{"formula": "Dy1 Li2 Pb1", "sg": "No. 225", "xc": "r²SCAN", "magnetic moment [μB per atom]": 1.1}